{"formula": "OH-terminated α-cristobalite SiO2(101) bearing 4.9 single Si–OH groups per square nanometer", "case": "surface O atom (bonded to H and Si, and to Zr of the adsorbate; level with the adsorbate-free surface's top heavy atom) beside intact adsorbed Zr(OiPr)4, coverage 0.61 per nm²", "xc": "r²SCAN ΔSCF on r²SCAN+rVV10 geometries", "remark": "its lab check passed, but had no case like this; at best metastable, as a reacted form is lower", "O 1s binding energy (referenced to the vacuum level of the adsorbate-free surface, calibrated to one measured line) [eV]": 538.75, "O 1s chemical shift referenced to the substrate's own O 1s line [eV]": 0.78, "initial-state contribution to the O 1s core-level shift relative to the substrate peak [eV]": 0.68, "final-state contribution to the O 1s core-level shift relative to the substrate peak [eV]": 0.10}
{"formula": "hydroxylated monoclinic HfO2(001) surface (7.6 bridging OH/nm²)", "case": "O atom (bonded to H and C; accepting an H bond from O, donating an H bond to O) of intact adsorbed hexafluoroacetylacetone (enol), coverage 0.95 per nm²", "xc": "HSE06 ΔSCF on r²SCAN+rVV10 geometries", "remark": "its lab check passed, but had no case like this; at best metastable, as a reacted form is lower", "O 1s binding energy (referenced to the vacuum level of the adsorbate-free surface, calibrated to one measured line) [eV]": 538.61, "O 1s chemical shift referenced to the substrate's own O 1s line [eV]": 3.30}
{"formula": "hydroxylated α-Al2O3(0001) termination with 15.3 μ-OH/nm²", "case": "O atom (in C4H10AlO2; bonded to C and Al; one of 2 alike) of the adsorbed product of the step O-AlMe(OiPr)* + H2O2 → O-Al(OMe)(OiPr)* + H2O (earlier: AlMe2(OiPr) monomer binds at O-H and loses Me as CH4), coverage 0.73 per nm²", "xc": "r²SCAN ΔSCF on r²SCAN+rVV10 geometries", "remark": "its lab check passed, but had no case like this; the product may have lower forms", "O 1s binding energy (referenced to the vacuum level of the adsorbate-free surface, calibrated to one measured line) [eV]": 535.03, "O 1s chemical shift referenced to the substrate's own O 1s line [eV]": 0.79, "initial-state contribution to the O 1s core-level shift relative to the substrate peak [eV]": 0.03, "final-state contribution to the O 1s core-level shift relative to the substrate peak [eV]": 0.76}